Computed values

RhCdF6 (space group P-31c) by GGA-PBEsol => density of states within about 0.4 eV of the Fermi level 0.609 states/eV per atom, spin polarisation near the Fermi level -59.49 %, largest spin moment on one atom 0.663 μB
W2Re2S5Te3 (space group P3m1), +2% biaxial strain in the (0001) plane by SCAN+rVV10 => density of states within about 0.4 eV of the Fermi level 0.374 states/eV per atom, energy relative to the unstrained cell 9.745 meV/atom, mean in-plane stress, positive in tension 3.824 GPa
PdNbSi (space group Pnma), uniaxial strain ε = -1% along [100] by HSE => density of states within about 0.4 eV of the Fermi level 0.424 states/eV per atom, energy relative to the unstrained cell 0.926 meV/atom, uniaxial stress, positive in tension -2.000 GPa
Cu2SnIn (space group P-3m1), P-3m1 chemical order, 75% hetero-pairs by GGA-PBEsol => density of states within about 0.4 eV of the Fermi level 0.342 states/eV per atom, energy relative to the P-3m1 order with 50% unlike pairs -1.311 meV/atom
Al6Zn2Mn (space group P-62c) by GGA-PBEsol => density of states within about 0.4 eV of the Fermi level 0.413 states/eV per atom, spin polarisation near the Fermi level 4.94 %, largest spin moment on one atom 0.453 μB
CoMoNb (space group Cm), pressurized to 7.5 GPa by rev-vdW-DF2 => density of states within about 0.4 eV of the Fermi level 1.014 states/eV per atom
Ni3Pt5 (space group P4/mmm), spin-paired calculation by GGA-PBEsol => density of states within about 0.4 eV of the Fermi level 1.768 states/eV per atom, energy relative to the ferromagnetic start 29.09 meV per Ni atom
WMg2N3 (space group C2/c) by SG4 => density of states within about 0.4 eV of the Fermi level 0.141 states/eV per atom
CrMoP2 (space group P-6m2), P-6m2 order with 12% unlike pairs by r²SCAN => density of states within about 0.4 eV of the Fermi level 0.491 states/eV per atom
Cu4Zr6LuY (space group I4mm) by LDA => density of states within about 0.4 eV of the Fermi level 0.875 states/eV per atom
Rh3IrMo8Nb4 (space group Cm), -3% biaxial strain parallel to (001) by r²SCAN => density of states within about 0.4 eV of the Fermi level 0.982 states/eV per atom, energy relative to the unstrained cell 50.01 meV/atom, mean in-plane stress, positive in tension -17.62 GPa
VGaMn3Se8 (space group R3m) by r²SCAN (remark: doubtful) => density of states within about 0.4 eV of the Fermi level 0.276 states/eV per atom, spin polarisation near the Fermi level 46.51 %, largest spin moment on one atom 2.992 μB
Pd3Au2Al (space group Cmmm), -3% biaxial strain in the (001) plane by GGA-PBEsol => density of states within about 0.4 eV of the Fermi level 0.341 states/eV per atom, energy relative to the unstrained cell 8.623 meV/atom, mean in-plane stress, positive in tension -3.280 GPa
ordered Na0.5Li0.5BaNb2O6 (space group I4/mmm), pressurized to 3 GPa by GGA-PBEsol => density of states within about 0.4 eV of the Fermi level 0.171 states/eV per atom
Ga5Ir2 (space group C2/c), uniaxial strain ε = -1% along [010] by HSE03 => density of states within about 0.4 eV of the Fermi level 0.146 states/eV per atom, energy relative to the unstrained cell 0.984 meV/atom, uniaxial stress, positive in tension -1.920 GPa
Cu7MgS5Se3 (space group P3m1), (0001) in-plane biaxial strain of +1.5%, no out-of-plane cell relaxation by HSE => density of states within about 0.4 eV of the Fermi level 0.629 states/eV per atom
Pu2InSi (space group P4/mmm) by LDA (remark: not the ground state) => density of states within about 0.4 eV of the Fermi level 2.295 states/eV per atom, highest zone-centre vibration of the computed cell 220.8 cm⁻¹, largest spin moment on one atom 4.950 μB
SnNi3Y3 (space group Cmcm) by HSE => density of states within about 0.4 eV of the Fermi level 0.521 states/eV per atom
W3TiS6Se2 (space group R-3m) by AM05 => density of states within about 0.4 eV of the Fermi level 0.505 states/eV per atom
Pt4UB (space group P6/mmm) by HSEsol => density of states within about 0.4 eV of the Fermi level 0.302 states/eV per atom, spin polarisation near the Fermi level 6.67 %, largest spin moment on one atom 2.043 μB
Ni4PdPt2 (space group C2/m), AFM, alternating (010) planes by BEEF-vdW (remark: doubtful: a label or description may not fit the structure that was computed) => density of states within about 0.4 eV of the Fermi level 1.815 states/eV per atom, largest spin moment on one atom 0.589 μB
Mn2BaPSb (space group I4mm), AFM, alternating (001) planes by r²SCAN => density of states within about 0.4 eV of the Fermi level 0.659 states/eV per atom, largest spin moment on one atom 2.323 μB
Ga4AgCuNi6 (space group I4/mmm), +2% biaxial strain parallel to (100) by r²SCAN => density of states within about 0.4 eV of the Fermi level 0.487 states/eV per atom, energy relative to the unstrained cell 7.764 meV/atom, mean in-plane stress, positive in tension 4.889 GPa
ordered TaW0.5Mo0.5Se4 (space group P-6m2), uniaxial strain ε = +0.8% along [11-20] by rev-vdW-DF2 => density of states within about 0.4 eV of the Fermi level 0.382 states/eV per atom, energy relative to the unstrained cell 0.587 meV/atom, uniaxial stress, positive in tension 1.182 GPa